DFT results

Formula & Space group & Method & Magnetic moment per atom [μB/atom] \\
\hline
orthorhombic Na2PtZrO5 & Pnma & r2SCAN & 0.00 \\